First-principles data

According to HSE06-D3(BJ)//r2SCAN+rVV10, the etch step (*O)2Si(OH)2 + H2O(g) + H2O(g) → (*O)Si(OH)3 + *OH + H2O(g) (H2O breaking the Si-O back bond, with a second H2O as the proton's relay; once the site has reacted with 1 H2O) on amorphous SiO$_{2}$ with 1.4 × 10¹⁴ free OH groups/cm² (Si site with initial Si-O bond lengths of 1.61, 1.63, 1.63 and 1.64 Å, cleavage of the 1.61 Å bond, 1.45 nm² surface cell) (remark: r2SCAN+rVV10 missed its lab check on barriers; a higher saddle may lie on the way; one patch of a glass that a learned potential made; one site of one small amorphous model; the barrier may be largely the molecule's release from another site; the saddle may be that of another motion; the surface is metastable, as it has a lower form) has an activation barrier (from the adsorbed state) of 2.53 eV, a transition-state energy (relative to the separated reactants) of 0.37 eV and a reverse barrier (from the adsorbed products) of 1.17 eV.